First-principles data

* Cu (Fm-3m), kink in the step along [011] on the (100) surface, unreconstructed, from the vicinal (29 -5 3) surface with kinks 10.1 Å apart and terraces 9.1 Å wide: DFT-PBEsol (remark: the same calculation in r2SCAN+rVV10 missed its lab check; not converged with the slab's thickness or the k-mesh) E$_{kink}$ 136 meV, estimated mean separation of thermally excited kinks (25 °C, independent-kink approximation) 26 nm, estimated mean separation of thermally excited kinks (200 °C, independent-kink approximation) 3.8 nm, estimated mean separation of thermally excited kinks (400 °C, independent-kink approximation) 1.6 nm